Calculated properties

r2SCAN+D3(BJ) gives TiZrSe₄ (space group P2/m) (uniaxially strained by -2% along [010]) a density of states N(E) averaged over approximately E_F ± 0.2 eV of 0.106 states/eV per atom, a total energy per atom referenced to zero strain of 3.406 meV/atom and a uniaxial stress (+ tensile, − compressive) of -2.263 GPa.

SCAN gives B20 AlPt (space group P2₁3) a density of states N(E) averaged over approximately E_F ± 0.2 eV of 0.185 states/eV per atom.

DFT (LDA) predicts that Ba₄AsSe₃ (space group Pm3̄m) has a density of states N(E) averaged over approximately E_F ± 0.2 eV of 0.565 states/eV per atom.

DFT (LDA) gives Cd₂Ni₃Pd₃ (space group Pmmm) a density of states N(E) averaged over approximately E_F ± 0.2 eV of 1.144 states/eV per atom, an electron spin polarization in an energy window around E_F of -45.25 % and a max. atomic spin moment m_s of 0.492 μ_B.

WC predicts that Zn₂CoMn (space group I4/mmm) (9 GPa) has a density of states N(E) averaged over approximately E_F ± 0.2 eV of 0.570 states/eV per atom, a ⟨v_F⟩ of 4.277 10⁵ m/s, an electron spin polarization in an energy window around E_F of -37.08 % and a max. atomic spin moment m_s of 3.030 μ_B.

hybrid DFT (HSE06) gives GaHgSe₂ (space group I4/mcm) (6 GPa) a density of states N(E) averaged over approximately E_F ± 0.2 eV of 0.331 states/eV per atom.

optB88-vdW gives Ta₂HfGe₂ (space group P4/mbm) a density of states N(E) averaged over approximately E_F ± 0.2 eV of 0.267 states/eV per atom.

DFT (PBEsol) gives Nb2C (space group P-3m1) (+2.25% biaxial strain in the (10-10) plane) a density of states N(E) averaged over approximately E_F ± 0.2 eV of 0.431 states/eV per atom, a ⟨v_F⟩ of 4.749 10⁵ m/s, a total energy per atom referenced to zero strain of 12.48 meV/atom and a mean in-plane normal stress in the tension-positive convention of 6.556 GPa.